{"compound": "Si", "system": "platinum at a substitutional site complexed with nitrogen at a substitutional site (PtSi–NSi), charge 0, spin 1/2, about C1 symmetry, nucleus: Si with 4 Si at 2.35 to 2.36 Å, 5.98 Å from the atom with the most spin", "method": "DD-PBE0 on HSE06 geometries", "remark": "this charge is never the stable one; the isotropic part lacks core polarization", "²⁹Si a_iso [MHz]": -28.3, "silicon-29 dipolar hyperfine coupling constant (A∥ − A_iso)/2 [MHz]": -3.94}
{"compound": "gas-phase dissociative electron attachment e⁻ + GaH2(NEtMe) → GaH2 + NEtMe⁻", "method": "CCSD(T)//ωB97X-D3(BJ)", "remark": "not checked against measurements", "thermochemical threshold E_th(0 K) [eV]": 2.92}
{"compound": "COOH on Ru(0001) in the presence of preadsorbed EtCp (1.9 ligands/nm²)", "system": "1.59 nm² cell", "method": "rev-vdW-DF2", "Bader charge on the adsorbate (net) [e]": -0.51, "Δφ on adsorption [eV]": 0.03, "highest harmonic vibrational frequency of the adsorbate [cm-1]": 3478}
{"compound": "amorphous SiO₂ with 4.1×10¹⁴ OH/cm²", "system": "NH3 adsorbed on a full inhibitor layer of acetic acid (bound by AcOH + OH* → C2H3O2* + H2O; 3.4 per nm²), 1.45 nm² cell, gas at 10 Pa", "method": "transition-state theory on rev-vdW-DF2//r2SCAN+rVV10", "remark": "r2SCAN+rVV10 missed its lab check on layers' densities and losses; one patch of a glass that a learned potential made; the slab has a lower form", "log10 θ_eq of the intact molecule at 250 °C, neglecting reactions": -7.0}
{"compound": "tetragonal (P42/nmc) HfO2 with Mg on 6.25% of the cation sites and compensating vacancies on 3.12% of the O sites", "system": "clamped to the polar phase's (001) plane at 0% biaxial strain, in its own lowest orientation, one quasi-random Hf30Mg2O62 cell", "method": "DFT-LDA", "remark": "the same calculation in r2SCAN+rVV10 missed its lab check; the tetragonal cell is distorted, and is tetragonal only on average", "average low-frequency dielectric constant at constant strain": 31.2, "clamped out-of-plane static dielectric constant with the c axis lying in the film plane": 34.3, "smallest principal static relative permittivity, strain-clamped": 20.4, "middle eigenvalue of the static dielectric tensor at fixed strain": 34.2, "highest principal static relative permittivity at constant strain": 39.0}
{"compound": "TiF₃* on Si-terminated TiSi₂(021) (C49 phase, cell with a < c < b)", "method": "RPBE//rev-vdW-DF2", "remark": "the same calculation in rev-vdW-DF2 missed its lab check; the surface itself rearranges", "adsorption energy E_ads (negative = bound) [eV]": -1.24, "ΔE_f (vs. Ti(s), HF(g), H₂(g)) [eV]": -4.61}
{"compound": "calcium-doped ZrO₂ in the polar Pca2_1 phase, Ca on 3.12% of cation sites with compensating V_O on 1.56% of O sites", "system": "(111) film at +2% biaxial strain, one quasi-random Zr31CaO63 cell, uniform polarization reversal through the tetragonal structure", "method": "r2SCAN+rVV10", "anion switching displacement relative to the cations (mean) [Å]": 0.473, "path-averaged Z* per anion [e]": -1.97}
{"compound": "B–O bond cleavage in B(OH)₂-OSi(OH)₃ (a borosilicate glass cluster model) by HF₂⁻ in aqueous solution", "system": "3 further explicit waters, etchant at 1 mol/L, associative path", "method": "ωB97M-V/C-PCM//B3LYP-D4", "remark": "this method missed its lab check", "Gibbs free energy of the product complex relative to the separated reactants at 25 °C [kJ mol⁻¹]": 12.0}
{"compound": "SiH3(NMe2) adsorbed on bare β-Si3N4(0001)", "system": "coverage 0.67 per nm², reacted: split into SiC2H8N (on N and Si) and H (on Si), 1 Si-H bond opened", "method": "r2SCAN+rVV10", "remark": "not checked against measurements; the surface is metastable, as it has a lower form; other products may be lower", "reactive adsorption energy relative to the gas-phase molecule (negative = exothermic) [eV]": -5.63}
{"compound": "V_O near the a-Al₂O₃/a-In₃GaZn₂O₈ interface", "system": "0.6 Å into the amorphous In3GaZn2O8 from interface 2, at a site bonded to 1 Al + 1 Ga + 1 In", "method": "HSE06 hybrid DFT", "remark": "one site in one model; one charge is only metastable; the glass itself may hold the carrier; this method missed its lab check", "(+1/0) charge transition level above the VBM of amorphous In₃GaZn₂O₈ [eV]": 2.29, "(+1/0) charge transition level below the CBM of amorphous In₃GaZn₂O₈ [eV]": -0.02, "(+1/0) charge transition level above the VBM of amorphous Al₂O₃ [eV]": 2.80, "(+1/0) charge transition level below the CBM of amorphous Al₂O₃ [eV]": 2.64}
{"compound": "perovskite SrTiO₃ with 1 Ti replaced by Mg and 2 Sr by La in a supercell of 8 formula units", "system": "lowest arrangement found, stress-free, space group P1, pseudocubic axes a ≤ b ≤ c", "method": "DFT-LDA", "remark": "not checked against measurements; functionals disagree on how polar it is; the cell is polar, so this may be a frozen ferroelectric's response; omits the quantum motion that keeps real SrTiO3 non-polar; includes local shifts around the defects", "ionic polarization calculated from formal charges [μC cm⁻²]": 5.4}
{"compound": "dissociative electron capture by Sb(SH) to form Sb + SH⁻ in the gas phase", "method": "r2SCAN-D4//ωB97X-D3(BJ)", "remark": "not checked against measurements", "thermochemical threshold E_th(0 K) [eV]": 0.23}
{"compound": "SiH(NMe2)3 adsorbed on bare rutile SnO2(110)", "system": "coverage 0.78 per nm², intact", "method": "r2SCAN+rVV10", "remark": "at best metastable, as a reacted form is lower in r2SCAN+rVV10", "E_def,surf [eV]": 0.74, "deformation energy of the adsorbate [eV]": 1.06, "interaction energy of the deformed adsorbate and surface [eV]": -4.30, "E_ads,nl (nonlocal dispersion part of the adsorption energy) [eV]": -0.86}
{"compound": "gas-phase reaction La(NHMe)3 → LaH(NHMe)2 + HN=CH2", "method": "ωB97M-V//PBE0-D3(BJ)", "remark": "not checked against measurements; the saddle lies below the separated products", "ΔH‡ (298 K), one step [kJ mol⁻¹]": 122.2, "single-step Gibbs free energy barrier at 298 K and 1 bar [kJ mol⁻¹]": 120, "single-step Gibbs free energy barrier at 500 K and 1 bar [kJ mol⁻¹]": 118, "single-step Gibbs free energy barrier at 700 K and 1 bar [kJ mol⁻¹]": 115}
{"compound": "ferroelectric orthorhombic HfO₂", "system": "diffusion of hafnium-site titanium via hafnium vacancies, path: the lowest for long-range travel along one line, charge -4", "method": "r2SCAN meta-GGA", "remark": "not checked against measurements", "activation energy for migration [eV]": 2.44}
{"compound": "SiH₂I on Ni-terminated δ-Ni₂Si(100), indexed with b < a < c", "method": "optB88-vdW//rev-vdW-DF2", "remark": "the same calculation in rev-vdW-DF2 missed its lab check; a pose with a barely broken bond is lower; some starts fell apart, so it may be short-lived", "ΔE_f (vs. SiH₄(g), HI(g), H₂(g)) [eV]": -2.78}